DFT results

crystal; symmetry; system; functional; remark; result
GaHgLa; P6₃/mmc; -; MVS; -; density of states within about 0.2 eV of the Fermi level 0.498 states/eV per atom
AgMg₄Pd₂Rh; R3̄m; +3% (0001) biaxial strain, out-of-plane dimension fixed; r²SCAN; -; "density of states within about 0.2 eV of the Fermi level 0.416 states/eV per atom; energy relative to the unstrained cell 19.89 meV/atom; mean in-plane stress, positive in tension 6.288 GPa"
AgHg₄; I4/m; -; r²SCAN; -; density of states within about 0.2 eV of the Fermi level 0.270 states/eV per atom
B₂Ni₃Pt₂; C2/m; external pressure of 1.5 GPa; r2SCAN+rVV10; -; density of states within about 0.2 eV of the Fermi level 0.452 states/eV per atom
BaGePt₃; I4mm; constrained to the BaAu₃Ge lattice; optB88-vdW; -; density of states within about 0.2 eV of the Fermi level 0.632 states/eV per atom
Co₅Si₃U; P4/mmm; biaxial ε∥ = +1.5%, (001) plane; GGA-PBEsol; -; "density of states within about 0.2 eV of the Fermi level 1.522 states/eV per atom; spin polarisation near the Fermi level 32.09 %; largest spin moment on one atom 1.359 μB; energy relative to the unstrained cell -5.188 meV/atom; mean in-plane stress, positive in tension 3.414 GPa"
yttrium dicarbide; C2/c; -; HSE; -; density of states within about 0.2 eV of the Fermi level 0.212 states/eV per atom
CoPtAs; F-43m; -; r²SCAN; -; "density of states within about 0.2 eV of the Fermi level 0.559 states/eV per atom; mean Fermi velocity 5.872 10⁵ m/s; spin polarisation near the Fermi level 6.62 %; shear modulus (Hill average) 40.71 GPa; Young's modulus (Hill average) 111.4 GPa; elastic constant C44 43.67 GPa"
In₄Ni; Im3̄m; -; MS-B86bl; doubtful; density of states within about 0.2 eV of the Fermi level 0.532 states/eV per atom
CsCl-type germanium(II) telluride; -; -; WC; -; "density of states within about 0.2 eV of the Fermi level 0.626 states/eV per atom; mean Fermi velocity 9.896 10⁵ m/s"
Co₂Ga₃Ni; P4/mmm; -; GGA-PBEsol; -; density of states within about 0.2 eV of the Fermi level 0.537 states/eV per atom
FeGe₂MnZr; I4̄m2; external pressure of 6 GPa; GGA-PBEsol; -; "density of states within about 0.2 eV of the Fermi level 0.642 states/eV per atom; spin polarisation near the Fermi level -33.06 %; largest spin moment on one atom 2.180 μB"
Mo₂S₆Sn; P3̄m1; constrained to the Zr₂SnS₆ lattice; r²SCAN; -; density of states within about 0.2 eV of the Fermi level 0.636 states/eV per atom
Zr2Ti2Hg; Cmmm; -; HSE; -; density of states within about 0.2 eV of the Fermi level 0.772 states/eV per atom
Ta2GaC MAX phase; P63/mmc; +2% biaxial strain in the (0001) plane; MS2; -; density of states within about 0.2 eV of the Fermi level 0.408 states/eV per atom
CeNi; Cmcm; uniaxial strain ∥ [010]: +1%; GGA-PBEsol; -; "density of states within about 0.2 eV of the Fermi level 2.180 states/eV per atom; mean Fermi velocity 1.641 10⁵ m/s; energy relative to the unstrained cell 0.134 meV/atom; uniaxial stress, positive in tension 0.309 GPa"